Calculated properties

Formula & Symmetry & Theory & Remark & Result \\
\hline
CaO$_4$V$_2$ & Cmcm & r²SCAN & not the ground state; doubtful & density of electronic states g(E) within roughly 0.4 eV on either side of the Fermi level 0.476 states/eV per atom; isotropic Poisson ratio (VRH) 0.264; polycrystalline P-wave velocity 8.824 km s⁻¹; speed of sound (shear waves, polycrystal) 4.998 km s⁻¹; Debye temperature Θ$_D$ from the average sound velocity 766.9 K \\
As$_2$V & I4/mmm & vdW-DF3-opt1 & - & bulk modulus 94 GPa \\